DFT results

Compound & Theory & Remark & Activation barrier from the separately adsorbed reactants [eV] \\
\hline
the reaction Ni(CO)4* + O* → Ni(CO)3* + CO2* on Ni(111) & optB88-vdW//rev-vdW-DF2 & the same calculation in rev-vdW-DF2 missed its lab check; the barrier may be far too high, as the path may not begin at the reactant's lowest pose; only an estimate, as no saddle converged; a reactant or product has no intact minimum & 1.02 \\
step in which adsorbed TiF4 and adsorbed AlH3 react to give adsorbed AlH3F and adsorbed TiF3 on Al-terminated Al3Ti(110) & RPBE//rev-vdW-DF2 & - & 1.01 \\
H2* + Br* → HBr* + H* on an Si-terminated tetragonal-phase WSi2(112) slab & r2SCAN+rVV10//rev-vdW-DF2 & the same calculation in rev-vdW-DF2 missed its lab check & 1.01 \\
H2* + Br* → HBr* + H* on an Si-terminated tetragonal-phase MoSi2(112) slab & optB88-vdW//rev-vdW-DF2 & the same calculation in rev-vdW-DF2 missed its lab check & 1.08 \\
surface reaction TiCl4(ads) + H(ads) → TiCl3(ads) + HCl(ads) on Si-terminated TiSi(210) (lattice parameters b < c < a) & optB88-vdW//rev-vdW-DF2 & the same calculation in rev-vdW-DF2 missed its lab check & 1.47 \\
the reaction Co(Cp)* + H* → Co* + CpH* on Co(0001) & RPBE//rev-vdW-DF2 & only an estimate, as no saddle converged & 2.07 \\
surface reaction NH* + O* → OH* + N* on the Ni/Si-terminated NiSi(111) surface & optB88-vdW//rev-vdW-DF2 & the same calculation in rev-vdW-DF2 missed its lab check; a much lower path may exist & 1.28 \\
reaction MoCp2* + O* → Mo(cyclo[CCHCHCHCH])(Cp)* + OH* on Mo(111) & RPBE//rev-vdW-DF2 & - & 0.99 \\